Simulation summary

Ga-Zn-O in the amorphous phase (Ga:Zn at. ratio 1:5), Zn atom (neighbours O at 1.98, 1.99, 2.03 and 2.04 Å; nearest metal Zn at 2.84 Å; 3.05 Å from the defect) at an O vacancy with one H 3.4 Å away (charge 0; as H on metal; the missing O was bonded to 1 Ga and 3 Zn; the metals nearest to the vacant site are Ga at 1.6 Å, Zn at 1.9 Å, Zn at 2.4 Å, Zn at 2.5 Å and Zn at 3.3 Å) by HSE06 on r2SCAN geometries (remark: a learned potential made the glass; the structure isn't a minimum in HSE06; this form is never the stable one in HSE06) -> spin-up minus spin-down s-electron count in the atomic PAW sphere 0.002 electrons, atomic p spin population (PAW sphere) 0.002 electrons, d-orbital spin population in the atom's PAW sphere 0.001 electrons
amorphous In-Ga-Zn-O (In:Ga:Zn = 1:1:2), In atom (neighbours O at 2.09, 2.16, 2.16, 2.31 and 2.57 Å; nearest metal Ga at 3.18 Å; 2.05 Å from the defect) with the most spin in its sphere at an O vacancy with one H 3.6 Å away (charge 0; as H on metal; the missing O was bonded to 1 In, 1 Ga and 2 Zn; the metals nearest to the vacant site are In at 2.0 Å, In at 2.0 Å, Zn at 2.1 Å, Ga at 2.6 Å and Zn at 3.3 Å) by DFT-r2SCAN (remark: a learned potential made the glass; it may ionize in a larger cell; this form is never the stable one in HSE06) -> spin-up minus spin-down s-electron count in the atomic PAW sphere 0.064 electrons, atomic p spin population (PAW sphere) 0.038 electrons, d-orbital spin population in the atom's PAW sphere 0.009 electrons
amorphous In-Ga-Zn oxide (In:Ga:Zn = 1:3:6), O atom (neighbours Ga at 1.85 Å (which has 3 O), Zn at 2.02 Å (6 O), Zn at 2.17 Å (4 O), In at 2.25 Å (5 O); 2.42 Å from the defect) at an O vacancy with one H 2.8 Å away (charge 0; as H on metal; the missing O was bonded to 2 In, 1 Ga and 1 Zn; the metals nearest to the vacant site are In at 1.2 Å, Zn at 1.9 Å, Ga at 2.5 Å, In at 3.2 Å and Zn at 3.4 Å) by HSE06 on r2SCAN geometries (remark: a learned potential made the glass; it may ionize in a larger cell; this form is never the stable one in HSE06) -> spin-up minus spin-down s-electron count in the atomic PAW sphere 0.006 electrons, atomic p spin population (PAW sphere) 0.037 electrons
a-InGaZnO4 at a low density of 4.75 g/cm³, In atom (neighbours O at 2.10, 2.13, 2.16, 2.25 and 2.39 Å; nearest metal Zn at 3.19 Å; 3.67 Å from the defect) at an O vacancy (charge +1; the missing O was bonded to 1 In, 1 Ga and 2 Zn; nearest metals Ga at 2.0 Å, In at 2.1 Å, Zn at 2.7 Å, Zn at 2.8 Å and In at 3.3 Å) by HSE06 on r2SCAN geometries (remark: a learned potential made the glass; this form is never the stable one in HSE06) -> spin-up minus spin-down s-electron count in the atomic PAW sphere 0.028 electrons, atomic p spin population (PAW sphere) 0.020 electrons, d-orbital spin population in the atom's PAW sphere 0.009 electrons
amorphous In-Ga-Zn-O (In:Ga:Zn = 3:1:1), In atom (neighbours O at 2.09, 2.11, 2.15 and 2.21 Å; nearest metal In at 3.15 Å; 2.01 Å from the defect) with the most spin in its sphere at an O vacancy with one H 3.0 Å away (charge 0; as H on metal; the missing O was bonded to 2 In, 1 Ga and 1 Zn; the metals nearest to the vacant site are In at 2.0 Å, In at 2.1 Å, In at 2.5 Å, Zn at 2.6 Å and Ga at 3.2 Å) by LAK on r2SCAN geometries (remark: a learned potential made the glass; this form is never the stable one in HSE06) -> spin-up minus spin-down s-electron count in the atomic PAW sphere 0.085 electrons, atomic p spin population (PAW sphere) 0.070 electrons, d-orbital spin population in the atom's PAW sphere 0.007 electrons
In-Zn-O in the amorphous phase (In:Zn at. ratio 2:1), In atom (neighbours O at 2.05, 2.14, 2.15 and 2.22 Å; nearest metal Zn at 2.91 Å; 2.17 Å from the defect) with the most spin in its sphere at an O vacancy with one H 3.1 Å away (charge 0; as H on metal; the missing O was bonded to 3 In and 1 Zn; the metals nearest to the vacant site are In at 1.8 Å, In at 2.2 Å, In at 2.2 Å, In at 3.4 Å and In at 3.5 Å) by LAK on r2SCAN geometries (remark: a learned potential made the glass; the structure isn't a minimum in HSE06; this form is never the stable one in HSE06) -> spin-up minus spin-down s-electron count in the atomic PAW sphere 0.032 electrons, atomic p spin population (PAW sphere) 0.073 electrons, d-orbital spin population in the atom's PAW sphere 0.010 electrons
amorphous In-Ga-Zn-O (In:Ga:Zn = 2:1:1), H atom (neighbours Zn at 1.67 Å (which has 3 O), In at 1.83 Å (4 O); nearest O at 2.32 and 2.72 Å) at an O vacancy with one H 3.4 Å away (charge 0; as H on metal; the missing O was bonded to 3 In and 1 Zn; the metals nearest to the vacant site are Ga at 1.7 Å, In at 1.8 Å, In at 2.3 Å, Zn at 2.9 Å and In at 3.6 Å) by LAK on r2SCAN geometries (remark: a learned potential made the glass; this form is never the stable one in HSE06) -> spin-up minus spin-down s-electron count in the atomic PAW sphere 0.002 electrons
Ga-Zn-O in the amorphous phase (Ga:Zn at. ratio 2:1), O atom (neighbours Ga at 1.86 Å (which has 4 O), Ga at 1.89 Å (3 O), Zn at 1.98 Å (4 O); 3.79 Å from the defect) at an O vacancy holding one H (charge 0; as H on metal; the missing O was bonded to 2 Ga and 1 Zn; nearest metals Ga at 1.8 Å, Ga at 1.9 Å, Zn at 3.3 Å, Ga at 3.3 Å and Ga at 3.3 Å) by HSE06 on r2SCAN geometries (remark: a learned potential made the glass; the structure isn't a minimum in HSE06; it may ionize in a larger cell; this form is never the stable one in HSE06) -> spin-up minus spin-down s-electron count in the atomic PAW sphere 0.011 electrons, atomic p spin population (PAW sphere) 0.052 electrons
In-Ga-O in the amorphous phase (In:Ga at. ratio 3:1), In atom (neighbours O at 2.11, 2.14, 2.20 and 2.53 Å; nearest metal In at 3.30 Å; 2.01 Å from the defect) with the most spin in its sphere at an O vacancy holding one H (charge 0; as H on metal; the missing O was bonded to 2 In and 1 Ga; nearest metals In at 2.0 Å, Ga at 2.2 Å, Ga at 2.9 Å, In at 3.3 Å and In at 3.6 Å) by LAK on r2SCAN geometries (remark: a learned potential made the glass; it may ionize in a larger cell; this form is never the stable one in HSE06) -> spin-up minus spin-down s-electron count in the atomic PAW sphere 0.222 electrons, atomic p spin population (PAW sphere) 0.074 electrons, d-orbital spin population in the atom's PAW sphere -0.009 electrons
amorphous In-Ga-Zn oxide (In:Ga:Zn = 1:4:1), O atom (neighbours Ga at 1.80 Å (which has 4 O), Ga at 1.85 Å (4 O), Ga at 2.30 Å (4 O); 2.71 Å from the defect) at an O vacancy (charge +1; the missing O was bonded to 2 Ga and 1 Zn; nearest metals Ga at 1.7 Å, Ga at 2.5 Å, Zn at 2.6 Å, Ga at 2.9 Å and Ga at 3.5 Å) by DFT-r2SCAN (remark: a learned potential made the glass; it may ionize in a larger cell; this form is never the stable one in HSE06) -> spin-up minus spin-down s-electron count in the atomic PAW sphere 0.013 electrons, atomic p spin population (PAW sphere) 0.027 electrons
amorphous In-Ga-Zn-O (In:Ga:Zn = 1:2:1), Ga atom (neighbours O at 1.80, 1.85 and 1.86 Å; nearest metal Zn at 2.81 Å; 1.59 Å from the defect) with the most spin in its sphere at an O vacancy with one H 2.0 Å away (charge 0; as H on metal; the missing O was bonded to 2 Ga and 1 Zn; the metals nearest to the vacant site are Ga at 1.6 Å, Zn at 2.1 Å, Ga at 2.3 Å, Ga at 3.1 Å and Zn at 3.1 Å) by HSE06 on r2SCAN geometries (remark: a learned potential made the glass; this form is never the stable one in HSE06) -> spin-up minus spin-down s-electron count in the atomic PAW sphere 0.080 electrons, atomic p spin population (PAW sphere) 0.112 electrons, d-orbital spin population in the atom's PAW sphere 0.013 electrons
amorphous In-Ga-Zn-O (In:Ga:Zn = 2:3:1), H atom (neighbours Ga at 1.82 Å (which has 4 O), In at 1.87 Å (5 O); nearest O at 2.50 and 2.65 Å) at an O vacancy holding one H (charge 0; as H on metal; the missing O was bonded to 1 In and 2 Ga; nearest metals Ga at 1.7 Å, In at 2.2 Å, Ga at 2.4 Å, Ga at 3.4 Å and Ga at 3.8 Å) by LAK on r2SCAN geometries (remark: a learned potential made the glass; this form is never the stable one in HSE06) -> spin-up minus spin-down s-electron count in the atomic PAW sphere 0.005 electrons
amorphous In-Ga-Zn-O (In:Ga:Zn = 1:3:2), Ga atom (neighbours O at 1.89, 1.90, 1.92, 2.04 and 2.08 Å; nearest metal Ga at 2.88 Å; 5.21 Å from the defect) at an O vacancy holding one H (charge 0; as H on metal; the missing O was bonded to 1 In and 2 Ga; nearest metals Ga at 1.7 Å, In at 2.2 Å, Ga at 2.8 Å, Ga at 2.8 Å and Ga at 3.3 Å) by DFT-r2SCAN (remark: a learned potential made the glass; this form is never the stable one in HSE06) -> spin-up minus spin-down s-electron count in the atomic PAW sphere 0.003 electrons, atomic p spin population (PAW sphere) 0.006 electrons, d-orbital spin population in the atom's PAW sphere 0.006 electrons
amorphous In-Ga-Zn-O (In:Ga:Zn = 5:1:3), O atom (neighbours In at 2.09 Å (which has 5 O), In at 2.09 Å (4 O), In at 2.20 Å (6 O), Zn at 2.21 Å (5 O); 2.74 Å from the defect) at an O vacancy with one H 2.3 Å away (charge 0; as H on metal; the missing O was bonded to 3 In and 1 Zn; the metals nearest to the vacant site are In at 1.9 Å, In at 2.0 Å, In at 2.7 Å, Zn at 2.7 Å and In at 3.4 Å) by DFT-r2SCAN (remark: a learned potential made the glass; the structure isn't a minimum in HSE06; this form is never the stable one in HSE06) -> spin-up minus spin-down s-electron count in the atomic PAW sphere 0.004 electrons, atomic p spin population (PAW sphere) 0.048 electrons
Ga2O3 in the amorphous phase, Ga atom (neighbours O at 1.82, 1.84, 1.87 and 1.87 Å; nearest metal Ga at 3.09 Å; 4.13 Å from the defect) at an O vacancy holding one H (charge 0; as H on metal; the missing O was bonded to 3 Ga; nearest metals Ga at 1.7 Å, Ga at 2.5 Å, Ga at 2.7 Å, Ga at 3.2 Å and Ga at 3.7 Å) by LAK on r2SCAN geometries (remark: a learned potential made the glass; this form is never the stable one in HSE06) -> spin-up minus spin-down s-electron count in the atomic PAW sphere 0.004 electrons, atomic p spin population (PAW sphere) 0.003 electrons, d-orbital spin population in the atom's PAW sphere 0.001 electrons
amorphous In-Ga oxide (In:Ga = 1:5), Ga atom (neighbours O at 1.84, 1.89, 1.91 and 2.02 Å; nearest metal Ga at 3.15 Å; 5.85 Å from the defect) at an O vacancy holding one H (charge 0; as H on metal; the missing O was bonded to 1 In and 2 Ga; nearest metals Ga at 1.9 Å, In at 2.2 Å, Ga at 2.3 Å, Ga at 3.1 Å and Ga at 3.5 Å) by LAK on r2SCAN geometries (remark: a learned potential made the glass; this form is never the stable one in HSE06) -> spin-up minus spin-down s-electron count in the atomic PAW sphere 0.005 electrons, atomic p spin population (PAW sphere) 0.005 electrons, d-orbital spin population in the atom's PAW sphere 0.001 electrons